DFT results

According to r2SCAN on HSE06 geometries, W on Hf's site in monoclinic HfO2 (P21/c) (charge 0, spin 1, about C1 symmetry, nucleus: Hf with 7 O at 2.05 to 2.24 Å, 3.42 Å from the atom with the most spin) has a local spin population from Voronoi analysis of 0.005 electrons.
At the HSE06 level, sulfur on the oxygen site (SO) in indium gallium zinc oxide (InGaZnO4) (P2/m) (Ga and Zn ordered in rows, charge +1, spin 1/2, on the O site with 2 Ga and 2 Zn at a mean 2.03 Å, about Cs symmetry, nucleus: Ga with 3 O at 1.82 to 1.89 Å and 1 S at 2.25 Å, 2.25 Å from the atom with the most spin, mean of 2 alike) (remark: this charge is never the stable one) shows a local spin population from Voronoi analysis of -0.006 electrons, a N_s↑ − N_s↓ in the atom's PAW sphere of -0.002 electrons and a l = 1 component of the spin population in the atom's PAW sphere of -0.005 electrons.
According to r2SCAN on HSE06 geometries, a carbon monovacancy (VC) in 4H-CSi (4H polytype, charge -1, spin 1/2, on the quasi-cubic site of C, about Cs symmetry, nucleus: Si with 3 C at 1.88 to 1.93 Å, with the most spin, mean of 2 alike) has a local spin population from Voronoi analysis of 0.230 electrons.
According to PBEsol on HSE06 geometries, interstitial hafnium (Hf_i) in Si (charge 0, spin 1, about C3v symmetry, nucleus: Hf with 10 Si at 2.47 to 2.82 Å, part of the defect and with the most spin) (remark: the ground state is unsure; sensitive to the k-mesh) has a local spin population from Voronoi analysis of 0.312 electrons.
At the HSE06 level, N on O's site in alpha-quartz SiO2 (P3221) (charge +1, spin 1, about C1 symmetry, nucleus: Si with 3 O at 1.58 to 1.59 Å and 1 N at 1.81 Å, 1.81 Å from the atom with the most spin) (remark: HSE06, which gave the structure, may spread the hole too far) shows a local spin population from Voronoi analysis of -0.007 electrons, a N_s↑ − N_s↓ in the atom's PAW sphere of -0.005 electrons, a l = 1 component of the spin population in the atom's PAW sphere of -0.014 electrons and an atomic d spin population ρ_d (PAW sphere) of -0.001 electrons.
At the PBEsol on HSE06 geometries level, the hydrogen-fluorine pair (H_i–F_O) in monoclinic O2Zr (P2_1/c) (charge +1, spin 1/2, on the O site with 3 Zr at a mean 2.09 Å, about C1 symmetry, nucleus: Zr with 6 O at 2.11 to 2.21 Å and 1 F at 2.23 Å, with the most spin) (remark: this charge is never the stable one) shows a local spin population from Voronoi analysis of 0.298 electrons.
At the HSE06 level, the carbon-carbon pair (CN–CN) in beta-N4Si3 (P6_3/m) (charge -1, spin 1/2, on the N site with 3 Si at a mean 1.73 Å and the N site with 3 Si at a mean 1.73 Å, about C3h symmetry, nucleus: Si with 4 N at 1.73 Å, 3.88 Å from the atom with the most spin, mean of 3 alike) (remark: this charge is never the stable one) shows a local spin population from Voronoi analysis of 0.000 electrons.
At the HSE06 level, Si on Sn's site in rutile SnO2 (P42/mnm) (charge +1, spin 1/2, about C2v symmetry, nucleus: Sn with 6 O at 2.05 to 2.12 Å, 3.64 Å from the atom with the most spin, mean of 2 alike) shows a local spin population from Voronoi analysis of -0.001 electrons and a l = 1 component of the spin population in the atom's PAW sphere of -0.001 electrons.
According to DD-PBE0 on HSE06 geometries, the vacancy-nitrogen pair (VZn–NO) in zinc oxide (ZnO) (charge 0, spin 1/2, about C1 symmetry, nucleus: Zn with 3 O at 1.96 to 2.02 Å and 1 N at 1.99 Å, 1.99 Å from the atom with the most spin) (remark: this charge is never the stable one) has a local spin population from Voronoi analysis of 0.009 electrons.
According to DD-PBE0 on HSE06 geometries, the fluorine-vacancy pair (F_i–V_Ge) in zinc-blende GeSi (an ordered alloy, charge -2, spin 1/2, about Cs symmetry, nucleus: Si with 1 F at 1.62 Å and 3 Si at 2.33 to 2.34 Å, part of the defect, 4.12 Å from the atom with the most spin) has a local spin population from Voronoi analysis of 0.002 electrons.
At the r2SCAN on HSE06 geometries level, a phosphorus–gallium divacancy (VP–VGa) in gallium phosphide (GaP) (charge -1, spin 1/2, about Cs symmetry, nucleus: Ga with 4 P at 2.36 to 2.38 Å, 3.73 Å from the atom with the most spin, mean of 2 alike) (remark: this charge is never the stable one) shows a local spin population from Voronoi analysis of 0.008 electrons.
According to r2SCAN on HSE06 geometries, N on O's site next to a vacancy of La in hexagonal La2O3 (P-3m1) (charge +1, spin 1/2, on the O site with 4 La at a mean 2.39 Å, about C1 symmetry, nucleus: La with 7 O at 2.36 to 2.67 Å, 3.93 Å from the atom with the most spin) has a local spin population from Voronoi analysis of 0.006 electrons.